r2SCAN run on rhombohedral GaInO₃ in R3c, neutral In vacancy (V_In), 40-atom supercell, referenced to the pure elements (remark: doubtful: it includes the strain energy of another functional's geometry) finished: ΔEf = 9.30 eV
RPBE run on 2H-Te₂W, 2D slab, 3L finished: calculated smallest valence-to-conduction band gap at the same k-point = 0.953 eV
PBE run on zinc blende InP in F-43m (remark: doubtful) finished: Hill-averaged Poisson ratio = 0.277, vt (polycrystal) = 2.617 km/s, elastic-constant Debye temperature TD = 291.2 K; vs experiment: Poisson's ratio = 0.369 (zincblende, 300 K, stress and strain within {111} plane; derived from measured elastic constants, ultrasonic wave velocity), transverse speed of sound = 3.1 km/s, Debye temperature = 420 K (zincblende, 273 K, calorimetric)
PBE run on orthorhombic AlAs₃Ga₂ (010) in Imm2, 12.2 Å thick film finished: nearest-neighbor distance averaged over all atoms = 2.470 Å, film thickness measured between the outermost atomic centers = 10.62 Å, shortest interatomic contact = 2.456 Å
WC run on NaHS in P21/m, neutral H vacancy, 36-atom cell finished: total magnetization of the cell = 1 μ_B, maximum spin magnetic moment on a single atom = 0.691 μ_B
PBEsol run on rock-salt ZrN in Fm-3m, As substituting for N, 1 in 16 finished: electronic density of states near the Fermi level (within about 0.4 eV) = 0.321 states/eV per atom
PBEsol run on Hf4CN in Cmmm, (100) surface, 11.3 Å film finished: electronic density of states near the Fermi level (within about 0.2 eV) = 0.655 states/eV per atom
PET-OMat-S (machine-learned potential) run on NiAs-type CrTe (11-20) in P6₃/mmc, 6.2 Å thick film finished: specific surface energy = 0.49 J/m^2